Crystal; System; Theory; Remark; Electronic reaction energy [eV]; Reaction free energy with each gas at 1 bar (200 °C) [eV]; Reaction free energy with each gas at 1 bar (300 °C) [eV]; Reaction free energy with each gas at 1 bar (400 °C) [eV]
reaction Mo2N(s) + MoI4(g) → 2 MoI2(s) + MoN(s); -; rev-vdW-DF2; this method missed its lab check, putting depositions too far uphill; -2.75; -1.49; -1.24; -0.99
reaction Ni(EtCp)2(g) + 3 Al(N(CH3)2)3(g) → NiAl3(s) + 23/2 C2H2(g) + 9 HCN(g) + 20 H2(g); -; rev-vdW-DF2; this method missed its lab check, putting depositions too far uphill; 48.98; 18.16; 12.96; 7.70
the reaction CoCp(CO)2(g) + 12 N2O(g) → Co(s) + 7 CO2(g) + 5/2 H2(g) + 12 N2(g); -; optB88-vdW//rev-vdW-DF2; this method missed its lab check, putting depositions too far uphill; -29.43; -35.93; -37.09; -38.28
5 Ti(N(CH3)2)4(g) + 3 SiCl4(g) → Ti5Si3(s) + 20 CH3NCH2(g) + 4 H2(g) + 12 HCl(g); -; r2SCAN+rVV10//rev-vdW-DF2; this method missed its lab check, putting depositions too far uphill; 39.19; 16.53; 12.51; 8.47
reaction MoCp2Cl2(g) + 5 O2(g) → Mo(s) + Cl2(g) + 10 CO(g) + 5 H2(g); -; rev-vdW-DF2; this method missed its lab check, putting depositions too far uphill; -5.81; -14.33; -15.82; -17.31
reaction 3 Rh(acac)3(g) + 4 SiH3CH3(g) → Rh3Si4(s) + 9 CH3CCH(g) + 4 CH2CO(g) + 14 CO(g) + 43/2 H2(g); acac: acetylacetonate; rev-vdW-DF2; this method missed its lab check, putting depositions too far uphill; 40.70; 5.99; -0.08; -6.16
5 Ti(N(CH3)2)4(g) + 4 SiCl4(g) → Ti5Si4(s) + 20 CH3NCH2(g) + 2 H2(g) + 16 HCl(g); -; rev-vdW-DF2; this method missed its lab check, putting depositions too far uphill; 37.71; 14.31; 10.13; 5.93
reaction ScCp2Cl(g) + 10 SiHCl3(g) → ScSi(s) + 6 SiCl4(g) + 3 SiCl2(g) + 5 C2H2(g) + 9/2 H2(g) + HCl(g); -; RPBE//rev-vdW-DF2; this method missed its lab check, putting depositions too far uphill; 16.57; 10.14; 8.97; 7.79
reaction 2 Al(C2H5)3(g) + 1/3 Ru3(CO)12(g) → RuAl2(s) + 6 C2H4(g) + 4 CO(g) + 3 H2(g); -; r2SCAN+rVV10//rev-vdW-DF2; this method missed its lab check, putting depositions too far uphill; 7.10; -0.71; -2.11; -3.49
reaction Ni(acac)2(g) → Ni(s) + 3 C2H4(g) + 4 CO(g) + H2(g); acac: acetylacetonate; optB88-vdW//rev-vdW-DF2; this method missed its lab check, putting depositions too far uphill; 6.69; 0.76; -0.32; -1.40
reaction 2 WOCl4(g) + 3 SiH4(g) → W(s) + WO2Cl2(g) + 3 SiCl2(g) + 6 H2(g); -; rev-vdW-DF2; this method missed its lab check, putting depositions too far uphill; 1.28; -2.27; -2.94; -3.61
reaction ScCp3(g) + 3/2 [AlCl3]2(g) + 6 H2(g) → Al3Sc(s) + 3 CpH(g) + 9 HCl(g); -; rev-vdW-DF2; this method missed its lab check, putting depositions too far uphill; 12.30; 9.59; 9.00; 8.44
reaction HfCp2Cl2(g) + 22/7 SiH2I2(g) → HfSi(s) + 10/7 CpH(g) + SiI4(g) + 10/7 C2H4(g) + 8/7 SiI2(g) + 2 HCl(g); -; RPBE//rev-vdW-DF2; this method missed its lab check, putting depositions too far uphill; 4.21; 2.32; 1.91; 1.51
reaction MoO2Cl2(g) + 5 N2H4(g) → MoN(s) + 7 H2(g) + 9/2 N2(g) + 2 HCl(g) + 2 H2O(g); -; optB88-vdW//rev-vdW-DF2; this method missed its lab check, putting depositions too far uphill; -1.99; -9.68; -10.86; -12.07
reaction Zr(N(CH3)2)3Cp(g) + 2 SiH4(g) → ZrSi2(s) + 3 CH3NCH2(g) + 5/2 C2H4(g) + 3 H2(g); -; optB88-vdW//rev-vdW-DF2; this method missed its lab check, putting depositions too far uphill; 3.99; -0.04; -0.82; -1.60
reaction 9 Cu(hfac)(vtms)(g) + 67 [Al(CH3)2Cl]2(g) + 117/2 H2(g) → Cu9Al4(s) + 63 AlH(CH3)2(g) + 67 Al(CH3)Cl2(g) + 9 vtms(g) + 18 C2H2(g) + 18 CO(g) + 66 CH3(g) + 54 HF(g); hfac: hexafluoroacetylacetonate, vtms: vinyltrimethylsilane, SiC5H12; optB88-vdW//rev-vdW-DF2; this method missed its lab check, putting depositions too far uphill; 279.28; 132.72; 104.94; 77.44
IrF6(g) + (1/2) Si3H8(g) = IrSi(s) + (1/2) SiF4(g) + 4 HF(g); -; RPBE//rev-vdW-DF2; this method missed its lab check, putting depositions too far uphill; -9.71; -11.35; -11.73; -12.10
the reaction 4 Al(CH3CH(CH2)CH3)3(g) + ZrCpCl3(g) → ZrAl3(s) + AlCl3(g) + 8/3 CH3CH(CH3)CH3(g) + 28/3 CH3C(CH2)CH3(g) + 5/3 CH3CCH(g) + 5/2 H2(g); -; RPBE//rev-vdW-DF2; this method missed its lab check, putting depositions too far uphill; 4.27; -5.62; -7.45; -9.27
reaction Cu(hfac)2(g) + 2 Al(C2H5)3(g) → CuAl2(s) + 3/2 CF3CHCHC(CF3)O(g) + 6 C2H4(g) + 5/2 CO(g) + H2(g) + 3 HF(g); hfac: hexafluoroacetylacetonate; r2SCAN+rVV10//rev-vdW-DF2; this method missed its lab check, putting depositions too far uphill; 6.78; -1.81; -3.43; -5.02
the reaction TaCp(CO)4(g) + 2 SiH4(g) → TaSi2(s) + 5/2 C2H4(g) + 4 CO(g) + 3/2 H2(g); -; r2SCAN+rVV10//rev-vdW-DF2; this method missed its lab check, putting depositions too far uphill; 2.20; -1.20; -1.91; -2.61
the reaction CoCp(CO)2(g) + 2 SiH3CH3(g) → CoSi2(s) + CpH(g) + 2 CO(g) + 3/2 H2(g) + 2 CH4(g); -; optB88-vdW//rev-vdW-DF2; this method missed its lab check, putting depositions too far uphill; -0.28; -2.26; -2.66; -3.06
reaction Ru(EtCp)2(g) + AlH3(N(CH3)3)(g) → RuAl(s) + 23/18 EtCpH(g) + 1/18 N(CH3)3(g) + 17/18 CH3NCH2(g) + 3 C2H4(g); EtCpH: 1-ethylcyclopentadiene; rev-vdW-DF2; this method missed its lab check, putting depositions too far uphill; 1.24; -1.57; -2.14; -2.70
TiF4(g) + (4/3) NH3(g) = TiN(s) + (1/6) N2(g) + 4 HF(g); -; RPBE//rev-vdW-DF2; this method missed its lab check, putting depositions too far uphill; 3.72; 2.57; 2.36; 2.14
reaction Ir(EtCp)(chd)(g) + 3/2 O3(g) → Ir(s) + cyclo[C(CHCH3)CHCHCHCH](g) + C6H6(g) + 3/2 O2(g) + 3/2 H2O(g); chd: 1,3-cyclohexadiene; rev-vdW-DF2; this method missed its lab check, putting depositions too far uphill; -5.16; -7.19; -7.60; -8.00